[PBE] InP, film, in (110) orientation,, ca. 10 Å thick: work function = 4.6 eV
[PBEsol] MoP (space group P-6m2), (11-20) surface, 4.8 Å film: work function = 4.8 eV
[PBE] NiAs-type NiBi, (10-10) face, film 3.6 angstroms in thickness: work function = 4.5 eV
[PBEsol] WTiC2, film, in (11-20) orientation,, approx. thickness: 8 Å, orientation: {110} (parent cubic basis), substitution: Zr for outermost Ti: work function = 4.0 eV
[PBE] HfPdSi (space group Pnma), (010) surface, 3.9 Å film: work function = 4.5 eV
[r2SCAN] orthorhombic Cu2GeSe3 (space group Imm2), (010) surface, 11.9 Å film (remark: doubtful): work function = 4.9 eV
[LDA] CaPd2Si2 (space group I4/mmm), (100) face, film 6.2 angstroms in thickness: work function = 4.0 eV
[PBEsol] SrCaPt2Cd (space group Imm2), (010) face, film 5.8 angstroms in thickness: work function = 3.5 eV